Computed values

At the DFT-r2SCAN level, an Y-on-Mg substitution in MgZn7Se8 (space group F-43m) (chemically ordered alloy) shows a Bader charge of the Y atom (defect charge +1) of 1.93 e.